Calculated properties

Crystal & Case & Method & Remark & log10 of the uptake rate on TiN(100) over that on Si$_{3}$N$_{4}$ at 150 °C & log10 of the uptake rate on TiN(100) over that on Si$_{3}$N$_{4}$ at 250 °C & log10 of the uptake rate on TiN(100) over that on Si$_{3}$N$_{4}$ at 350 °C \\
\hline
TiN(100) (bare) vs. a-Si$_{3}$N$_{4}$ (NH$_{2}$: 4.3 nm⁻², NH: 4.3 nm⁻²) & initial uptake of (2,4-dimethylpentadienyl)(ethylcyclopentadienyl)ruthenium after the inhibitor acetic acid (100 Pa; a layer with a one-molecule gap in each cell wherever it stays), partial pressure of the precursor: 10 Pa & transition-state theory on r²SCAN+rVV10 (no better than guessing on published processes) & this method missed its lab check on sticking probabilities; first steps on ideal surfaces, not a film's selectivity; one patch of a glass that a learned potential made; the slab has a lower form; this approach missed its lab check on selectivity; uptake on Si3N4 is rough; uptake on TiN(100) is rough & 0.3 & 0.3 & 0.1 \\